Simulation summary

| crystal | case | method | remark | result |
|---|---|---|---|---|
| m-ZrO2(-111) hydroxylated with 4.5 bridging OH nm⁻² | reaction C3H9Si* + H2 → C3H10Si + H* at a full inhibitor layer of (dimethylamino)trimethylsilane (bound by SiMe3(NMe2) + H* → SiC3H9* + C2H7N; 3.0 per nm²), simulation cell cross-section 1.33 nm² | r2SCAN+rVV10 | - | Si–H separation at the saddle point for the bond that forms 1.84 angstrom; H–O separation at the saddle point for the bond that forms 1.09 angstrom; H-H separation in the transition state, bond broken in the reaction 1.20 angstrom; Si–O separation at the saddle point for the bond that breaks 1.77 angstrom; lower bound on the imaginary frequency of the transition state 847 cm⁻¹ |
| amorphous TiO2 with 4.1 OH per nm² | reaction C4H12NSi* + H2 → C4H13NSi + H* at a full inhibitor layer of bis(dimethylamino)dimethylsilane (bound by SiMe2(NMe2)2 + H* → SiC4H12N* + C2H7N; 2.0 per nm²), 1.46 nm² cell | r2SCAN+rVV10 | one patch of a glass that a learned potential made; the saddle covers only part of the step | Si–H separation at the saddle point for the bond that forms 1.77 angstrom; H–O separation at the saddle point for the bond that forms 1.08 angstrom; H-H separation in the transition state, bond broken in the reaction 1.23 angstrom; Si–O separation at the saddle point for the bond that breaks 1.75 angstrom; lower bound on the imaginary frequency of the transition state 986 cm⁻¹ |
| H-terminated 4H-SiC(0001) (one H per surface Si atom) | etch step (*C)SiH3 + H(g) → *C• + SiH4(g) (H• breaking the last Si-C back bond, from the Si side; once the site has reacted with 2 H2), supercell cross-section 0.98 nm² | r2SCAN+rVV10 | on the hexagonally stacked one of this polytype's two terraces; other bonds change too | Si-H distance at the transition state (a bond that the reaction forms) 1.72 Å; silicon–carbon separation in the transition state for the bond that breaks 2.17 angstrom; lower bound on the imaginary frequency of the transition state 439 cm⁻¹ |
| dimerized Si0.5Ge0.5(100)-(2×1) with all dimer atoms singly capped by hydrogen | etch step (*Si)SiH3 + *Ge-H → *Si + *Ge + SiH4(g) (SiH4 leaving, with a neighbour's H; once the site has reacted with 2 H2), Si site with initial bond lengths Si–H 1.48, 1.48, 1.49 Å and Si–Si 2.35 Å, 2.35 Å bond cleaved, 1.22 nm² cell | r2SCAN+rVV10 | one random arrangement of the alloy | Si-H distance at the transition state (a bond that the reaction forms) 1.53 Å; germanium–hydrogen separation in the transition state for the bond that breaks 1.96 angstrom; scissile Si–Si bond length in the transition-state geometry 3.32 angstrom |
| SiO2(101) surface in the α-cristobalite phase with a silanol number of 4.9 OH/nm² (single silanols) | etch step (*O)2SiF2 + H2(g) → (*O)SiHF2 + *OH (H2 breaking the Si-O back bond; once the site has reacted with 1 HF), supercell cross-section 1.63 nm² | r2SCAN+rVV10 | - | Si-H distance at the transition state (a bond that the reaction forms) 1.63 Å; O-H distance at the transition state (a bond that the reaction forms) 1.19 Å; scissile H–H bond length in the transition-state geometry 1.06 angstrom; silicon–oxygen separation in the transition state for the bond that breaks 1.88 angstrom; lower bound on the imaginary frequency of the transition state 1095 cm⁻¹ |
| Si(111) surface with each topmost Si atom bonded to one H atom | etch step (*Si)GeHCl2 → *SiH + GeCl2(g) (GeCl2 leaving), supercell cross-section 1.15 nm² | r2SCAN+rVV10 | - | Si-H distance at the transition state (a bond that the reaction forms) 1.92 Å; germanium–hydrogen separation in the transition state for the bond that breaks 1.72 angstrom; germanium–silicon separation in the transition state for the bond that breaks 2.44 angstrom; lower bound on the imaginary frequency of the transition state 270 cm⁻¹ |